First-principles data

Crystal; Case; Theory; Remark; Result
N vacancy in a stack of amorphous SiO2 sandwiched between TiN(001) electrodes, with an excess of 1.7 O per nm²; 4.2 Å inside the electrode from interface 1, at a site bonded to 6 Ti, 8.6×10¹³ per cm²; r²SCAN; "one site in one model; not checked against measurements"; formation energy at the Fermi energy of the electrode, using the N2 molecule as the chemical potential reference 3.16 eV
vacant O site in a stack of non-crystalline Al2O3 between Mo(110) contacts; 5.4 Å from the electrode's outer plane at interface 1, in the amorphous Al2O3, at a site bonded to 2 Al, 8.9×10¹³ per cm²; r²SCAN; "one site in one model; includes a wider rearrangement of the stack; not checked against measurements"; "formation energy at the Fermi energy of the electrode, using the O2 molecule as the chemical potential reference 4.82 eV; energy change on transferring O from this site to an interstitial site within the gate metal (negative if favorable) 4.06 eV; energy to move O from this site to the nearer interface (negative if favorable) 0.30 eV"
O vacancy in a stack of amorphous HfO2 sandwiched between Ti3AlC(001) electrodes; 5.3 Å from the electrode's outer plane at interface 2, in the amorphous HfO2, at a site bonded to 4 Hf, 7.2×10¹³ per cm²; HSE; "one site in one model; run without spin; not checked against measurements"; "formation energy at the Fermi energy of the electrode, using the O2 molecule as the chemical potential reference 6.61 eV; energy change on transferring O from this site to an interstitial site within the gate metal (negative if favorable) 2.39 eV; ΔE(O at this site + existing V_C in electrode → O on the C site), negative if downhill 1.04 eV; energy to move O from this site to the nearer interface (negative if favorable) 1.33 eV"
an O vacancy in a stack of monoclinic HfO2(010) between TiN(001) electrodes; 9.4 Å from the electrode's outer plane at interface 2, in the monoclinic HfO2, at a site bonded to 4 Hf, 9.4×10¹³ per cm²; r²SCAN; "one site in one model; not checked against measurements"; "formation energy at the Fermi energy of the electrode, using the O2 molecule as the chemical potential reference 6.81 eV; electrode scavenging energy for this O, substituting an interior N that is pushed to or towards the interface, negative if favorable 6.90 eV; ΔE(O at this site + existing V_N in electrode → O on the N site), negative if downhill 2.24 eV; energy to move O from this site to the nearer interface (negative if favorable) 0.93 eV"
interstitial hydrogen in an m-HfO2(010) stack contacted on both sides by W(110) electrodes; 3.8 Å inside the electrode from interface 1, 9.4×10¹³ per cm²; LAK; "one site in one model; not checked against measurements"; formation energy at the Fermi energy of the electrode, using the H2 molecule as the chemical potential reference 0.97 eV
H interstitial in a monoclinic ZrO2(010) stack sandwiched between TiN(001) electrodes, with 5.5 more O atoms per nm²; 3.3 Å inside the electrode from interface 1, 9.2×10¹³ per cm²; LAK; "one site in one model; only metastable here; not checked against measurements"; formation energy at the Fermi energy of the electrode, using the H2 molecule as the chemical potential reference 2.30 eV
vacancy on an O site in a stack of m-HfO2(001) with TaC(001) electrodes on both sides; 9.0 Å from the electrode's outer plane at interface 1, in the monoclinic HfO2, at a site bonded to 3 Hf, 7.5×10¹³ per cm²; LAK; "one site in one model; not checked against measurements"; "formation energy at the Fermi energy of the electrode, using the O2 molecule as the chemical potential reference 6.68 eV; energy change on transferring O from this site to an interstitial site within the gate metal (negative if favorable) 8.35 eV; ΔE(O at this site + existing V_C in electrode → O on the C site), negative if downhill 4.02 eV; energy to move O from this site to the nearer interface (negative if favorable) 2.47 eV"
F on O's site in a stack of orthorhombic Hf0.5Zr0.5O2 between W(001) electrodes with 6.0 more O per nm²; 1.9 Å from the electrode's outer plane at interface 2, at a site bonded to 1 Hf + 2 W, 7.5×10¹³ per cm²; GGA-PBEsol; "one site in one model; not checked against measurements"; defect formation energy at the electrode Fermi level, referenced to F2 and O2 molecules -0.05 eV
O vacancy in an m-HfO2(010) stack contacted on both sides by Pt(111) electrodes; 4.5 Å from the electrode's outer plane at interface 2, in the monoclinic HfO2, at a site bonded to 3 Hf, 9.4×10¹³ per cm²; r²SCAN; "one site in one model; includes a wider rearrangement of the stack; not checked against measurements"; "formation energy at the Fermi energy of the electrode, using the O2 molecule as the chemical potential reference 4.61 eV; energy change on transferring O from this site to an interstitial site within the gate metal (negative if favorable) 5.70 eV; energy to move O from this site to the nearer interface (negative if favorable) 1.88 eV"
N_O in the TaN(001)/m-HfO2(001)/TaN(001) stack; 8.9 Å from the electrode's outer plane at interface 1, in the monoclinic HfO2, at a site bonded to 3 Hf, 7.5×10¹³ per cm²; HSE; "one site in one model; not checked against measurements"; defect formation energy at the electrode Fermi level, referenced to N2 and O2 molecules 2.91 eV
O interstitial in an Pt(111)/amorphous SiO2/Pt(111) stack; 2.0 Å from the electrode's outer plane at interface 1, 9.9×10¹³ per cm²; LAK; "one site in one model; run without spin; not checked against measurements"; formation energy at the Fermi energy of the electrode, using the O2 molecule as the chemical potential reference -1.59 eV
Si-for-Ru substitution in a metal-insulator-metal structure (Ru(0001) electrodes, amorphous SiO2, 1.1 excess O per nm²); in the electrode's outer plane at interface 1, at a site bonded to 1 O + 9 Ru, 10.5×10¹³ per cm²; r²SCAN; "one site in one model; not checked against measurements"; E^f (electrode Fermi level, μ_Si from Si, μ_Ru from hcp Ru) -1.27 eV
Si_Hf in a stack of (010)-oriented m-HfO2 between (110)-oriented Mo electrodes; 2.9 Å from the electrode's outer plane at interface 1, at a site bonded to 1 Mo + 5 O, 9.4×10¹³ per cm²; LAK; "one site in one model; includes another atom's leaving its site; not checked against measurements"; E^f (electrode Fermi level, μ_Si from Si, μ_Hf from hcp Hf) 3.13 eV
substitutional Nb at the Si site in an amorphous SiO2 stack between Mo(110) electrodes with 1.8 extra O/nm²; 2.6 Å from the electrode's outer plane at interface 1, at a site bonded to 4 O, 8.9×10¹³ per cm²; LAK; "one site in one model; includes a wider rearrangement of the stack; not checked against measurements"; formation energy at the electrode's Fermi level (against bcc Nb and Si) -0.17 eV
Ti vacancy in a stack of orthorhombic Hf0.5Zr0.5O2 between TiN(111) electrodes; in the electrode's outer plane at interface 1, at a site bonded to 3 N + 1 O + 1 Zr, 6.3×10¹³ per cm²; r²SCAN; "one site in one model; the defect moves or rebonds away from this site; includes another atom's leaving its site; includes a wider rearrangement of the stack; not checked against measurements"; formation energy at the electrode's Fermi level (against hcp Ti) 1.17 eV
H on O's site in a stack of amorphous SiO2 between TaN(001) electrodes with 4.0 more O per nm²; 2.6 Å from the electrode's outer plane at interface 1, at a site bonded to 1 Si + 1 Ta, 8.0×10¹³ per cm²; HSE; "one site in one model; not checked against measurements"; defect formation energy at the electrode Fermi level, referenced to H2 and O2 molecules 4.59 eV